DFT results

[r2SCAN] CuPdSnS4 (Imma): shear modulus μ = 33.8 GPa, Young's modulus E = 90.0 GPa, Poisson's ratio (μ) = 0.33, volumetric mass density = 5.17 g/cm3, bulk modulus −V(∂P/∂V) = 89.3 GPa, universal elastic anisotropy index = 0.97
[r2SCAN+rVV10] orthorhombic GeSeTe₃Zr (#36): shear modulus μ = 17.9 GPa, Young's modulus E = 44.0 GPa, Poisson's ratio (μ) = 0.23, volumetric mass density = 5.97 g/cm3, bulk modulus −V(∂P/∂V) = 23.6 GPa, universal elastic anisotropy index = 1.4